First-principles data

Compound; Space group; System; Functional; Result
trigonal CoPd₃Cu₂Sn₆; P3̄m1; uniaxial [0001] strain of -3%, laterally clamped; DFT (PBEsol); "mean distance to the nearest neighbour 2.570 Å; shortest distance from Co to its first shell of neighbours 2.398 Å; longest distance from Co to its first shell of neighbours 2.584 Å"
rhombohedral CrNbCN; R3m; -; PET-OMat-S (machine-learned potential); "elastic constant C44 42.68 GPa; Poisson's ratio (Hill average) 0.353; longitudinal speed of sound in a polycrystal 7.251 km/s; transverse speed of sound in a polycrystal 3.454 km/s; elastic Debye temperature 534.5 K"